First-principles data

Q: What does r²SCAN give for a defect pair of a substitutional silicon atom and a substitutional tin atom (SiGe–SnGe) in diamond-cubic Ge (at the measured lattice, charge 0, C3v symmetry, local vibrational mode: the highest of 2, 2-fold degenerate)?
A: The isotope shift of the harmonic wavenumber (³⁰Si in place of ²⁸Si at the defect's Si) is -10.4 cm-1.

Q: What does r²SCAN give for F on S's site next to interstitial H in 2H-MoS2 (P63/mmc) (2H polytype, at the measured lattice, charge 0, Cs symmetry, local vibrational mode: the 2nd highest of 3)?
A: The isotope shift of the harmonic wavenumber (D in place of the defect's H) is -219.8 cm-1 and the harmonic H/D wavenumber ratio (D in place of the defect's H) is 1.366.

Q: What does r²SCAN give for a defect pair of a substitutional carbon impurity at the silicon site and a substitutional titanium impurity at the silicon site (CSi–TiSi) in β-Si3N4 (P63/m) (charge +1, C1 symmetry, local vibrational mode: the highest of 2, mainly a stretch of N-C)?
A: The isotope shift of the harmonic wavenumber (¹³C in place of ¹²C at the defect's C) is -32.1 cm-1 and the isotope shift of the harmonic wavenumber (¹⁵N in place of ¹⁴N at an N 1.36 Å from the defect's C) is -9.4 cm-1.

Task: estimate the r²SCAN result for a defect pair of a substitutional carbon impurity at the aluminum site and a native oxygen interstitial (C_Al–O_i) in α-Al2O3 (R-3c) (charge -3, C1 symmetry, local vibrational mode: the 3rd highest of 3) (remark: its lab check passed, but had no case like this).
Answer: isotope shift of the harmonic wavenumber (¹³C in place of ¹²C at the defect's C) -6.0 cm-1, isotope shift of the harmonic wavenumber (¹⁸O in place of ¹⁶O at the defect's O) -18.9 cm-1 and isotope shift of the harmonic wavenumber (¹⁸O in place of ¹⁶O at an O 1.27 Å from the defect's C) -23.0 cm-1

Task: estimate the r²SCAN result for a defect pair of a substitutional silver impurity at the zinc site and a hydrogen interstitial defect (Ag_Zn–H_i) in wurtzite ZnO (P63mc) (charge 0, Cs symmetry, local vibrational mode: the 4th highest of 4, mostly of atoms other than the defect's H, in a phonon gap) (remark: its lab check passed, but had no case like this).
Answer: isotope shift of the harmonic wavenumber (D in place of the defect's H) -8.4 cm-1, harmonic H/D wavenumber ratio (D in place of the defect's H) 1.024 and isotope shift of the harmonic wavenumber (¹⁸O in place of ¹⁶O at an O 0.98 Å from the defect's H) -16.1 cm-1

Q: What does r²SCAN give for a substitutional carbon impurity at the oxygen site (CO) in baddeleyite-type HfO2 (charge +4, at a 3-fold site of O, C1 symmetry, local vibrational mode: the 3rd highest of 3) (remark: its lab check passed, but had no case like this; may lie within the host's longitudinal optical band)?
A: The isotope shift of the harmonic wavenumber (¹³C in place of ¹²C at the defect's C) is -4.4 cm-1.

Task: estimate the r²SCAN result for a defect pair of a substitutional silicon impurity at the indium site and an indium-site vacancy (SiIn–VIn) in zinc-blende InP (charge -2, Cs symmetry, local vibrational mode: the 5th highest of 6 found about its light atoms, in a phonon gap) (remark: its lab check passed, but had no case like this; further local modes may be missing).
Answer: isotope shift of the harmonic wavenumber (³⁰Si in place of ²⁸Si at the defect's Si) -2.0 cm-1

Task: estimate the r²SCAN result for a defect pair of a substitutional phosphorus impurity at the silicon site and a native oxygen interstitial (P_Si–O_i) in α-quartz SiO2 (charge +1, C1 symmetry, local vibrational mode: the highest of 2, shared by the defect's P and O, in a phonon gap) (remark: its lab check passed, but had no case like this).
Answer: isotope shift of the harmonic wavenumber (¹⁸O in place of ¹⁶O at the defect's O) -26.1 cm-1 and isotope shift of the harmonic wavenumber (¹⁸O in place of ¹⁶O at an O 1.47 Å from the defect's O) -11.4 cm-1

Task: estimate the r²SCAN result for Li on Ga's site in wurtzite GaN (P63mc) (charge 0, Cs but nearly C3v symmetry, local vibrational mode: the 2nd highest of 5, mainly a stretch of N-Li, in a phonon gap) (remark: its lab check passed, but had no case like this).
Answer: isotope shift of the harmonic wavenumber (⁶Li in place of ⁷Li at the defect's Li) 7.8 cm-1 and isotope shift of the harmonic wavenumber (¹⁵N in place of ¹⁴N at an N 2.10 Å from the defect's Li) -7.5 cm-1

Q: What does r²SCAN give for a defect pair of a substitutional gallium impurity at the hafnium site and a hydrogen interstitial defect (Ga_Hf–H_i) in ordered Hf0.5Zr0.5O2 (Pc) (polar orthorhombic phase, Hf and Zr in alternate (001) planes, charge -2, C1 symmetry, local vibrational mode: the highest of 3) (remark: the structure may be metastable in r2SCAN)?
A: The isotope shift of the harmonic wavenumber (D in place of the defect's H) is -437.3 cm-1 and the harmonic H/D wavenumber ratio (D in place of the defect's H) is 1.399.

Q: What does r²SCAN give for Ti on Si's site next to interstitial N in 4H-SiC (P63mc) (4H polytype, charge -1, Cs symmetry, local vibrational mode: the highest of 4, an asymmetric C-N-Si stretch)?
A: The isotope shift of the harmonic wavenumber (¹⁵N in place of ¹⁴N at the defect's N) is -29.6 cm-1 and the isotope shift of the harmonic wavenumber (¹³C in place of ¹²C at a C 1.38 Å from the defect's N) is -17.2 cm-1.

Q: What does r²SCAN give for a defect pair of a substitutional phosphorus impurity at the silicon site and a hydrogen interstitial defect (P_Si–H_i) in zinc-blende Si0.5Ge0.5 (F-43m) (an ordered alloy, charge 0, C3v symmetry, local vibrational mode: the 2nd highest of 2, a bend or wag of H across its bond to P, 2-fold degenerate) (remark: may depend on the cell's size and k-points)?
A: The isotope shift of the harmonic wavenumber (D in place of the defect's H) is -255.2 cm-1 and the harmonic H/D wavenumber ratio (D in place of the defect's H) is 1.398.

Task: estimate the r²SCAN result for a defect pair of a substitutional nitrogen impurity at the selenium site and a hydrogen interstitial defect (N_Se–H_i) in zinc-blende ZnSe (charge 0, C3v symmetry, local vibrational mode: the 4th highest of 4).
Answer: isotope shift of the harmonic wavenumber (D in place of the defect's H) -10.0 cm-1, harmonic H/D wavenumber ratio (D in place of the defect's H) 1.026 and isotope shift of the harmonic wavenumber (¹⁵N in place of ¹⁴N at the defect's N) -10.3 cm-1

Task: estimate the r²SCAN result for a defect pair of a substitutional carbon impurity at the oxygen site and a substitutional nitrogen impurity at the oxygen site (CO–NO) in cubic In2O3 (charge +3, C1 symmetry, local vibrational mode: the 7th highest of 7, in a phonon gap) (remark: its lab check passed, but had no case like this).
Answer: isotope shift of the harmonic wavenumber (¹⁵N in place of ¹⁴N at the defect's N) -1.8 cm-1 and isotope shift of the harmonic wavenumber (¹³C in place of ¹²C at the defect's C) -0.5 cm-1

Task: estimate the r²SCAN result for a defect pair of a substitutional phosphorus impurity at the silicon site and a hydrogen interstitial defect (P_Si–H_i) in zircon-type HfSiO4 (charge -2, C1 symmetry, local vibrational mode: the highest of 2, mainly a stretch of Si-H) (remark: the structure may be metastable in r2SCAN; rough, as the stretch pulls hard on its neighbours).
Answer: isotope shift of the harmonic wavenumber (D in place of the defect's H) -579.3 cm-1 and harmonic H/D wavenumber ratio (D in place of the defect's H) 1.391

Task: estimate the r²SCAN result for a defect pair of a substitutional selenium atom and an oxygen interstitial defect (Se_Si–O_i) in diamond cubic Si (Fd-3m) (charge +2, Cs symmetry, local vibrational mode: the highest of 2, an asymmetric Si-O-Si stretch).
Answer: isotope shift of the harmonic wavenumber (¹⁸O in place of ¹⁶O at the defect's O) -50.6 cm-1 and isotope shift of the harmonic wavenumber (³⁰Si in place of ²⁸Si at a Si 1.59 Å from the defect's O) -5.2 cm-1

Q: What does r²SCAN give for a defect pair of a substitutional titanium impurity at the gallium site and a native oxygen interstitial (Ti_Ga–O_i) in monoclinic Ga2O3 (charge +1, at a 6-fold site of Ga and a 3-fold site of O, C1 symmetry, local vibrational mode: the only one, mainly a stretch of O-O) (remark: its lab check passed, but had no case like this)?
A: The isotope shift of the harmonic wavenumber (¹⁸O in place of ¹⁶O at the defect's O) is -17.9 cm-1 and the isotope shift of the harmonic wavenumber (¹⁸O in place of ¹⁶O at an O 1.49 Å from the defect's O) is -25.5 cm-1.

Q: What does r²SCAN give for a defect pair of a substitutional nitrogen impurity at the oxygen site and a zinc antisite on the gallium site (NO–ZnGa) in ZnGaInO4 (P2/m) (Ga and Zn ordered in rows, charge +3, C1 symmetry, local vibrational mode: the 3rd highest of 3, mostly of atoms other than the defect's N) (remark: its lab check passed, but had no case like this; may lie within the host's longitudinal optical band)?
A: The isotope shift of the harmonic wavenumber (¹⁵N in place of ¹⁴N at the defect's N) is -1.9 cm-1.

Task: estimate the r²SCAN result for a substitutional carbon impurity at the oxygen site (CO) in MgO (Fm-3m) (charge -2, Oh symmetry, local vibrational mode: the only one, 3-fold degenerate) (remark: its lab check passed, but had no case like this).
Answer: isotope shift of the harmonic wavenumber (¹³C in place of ¹²C at the defect's C) -23.9 cm-1

Task: estimate the r²SCAN result for F on O's site next to interstitial H in monoclinic ZrO2 (P21/c) (charge 0, at a 3-fold site of O, C1 symmetry, local vibrational mode: the 2nd highest of 3).
Answer: isotope shift of the harmonic wavenumber (D in place of the defect's H) -374.6 cm-1 and harmonic H/D wavenumber ratio (D in place of the defect's H) 1.393

Task: estimate the r²SCAN result for a hydrogen interstitial defect (H_i) in C (Fd-3m) (charge -1, D3d symmetry, local vibrational mode: the highest of 2) (remark: rough, as the stretch pulls hard on its neighbours).
Answer: isotope shift of the harmonic wavenumber (D in place of the defect's H) -673.3 cm-1 and harmonic H/D wavenumber ratio (D in place of the defect's H) 1.385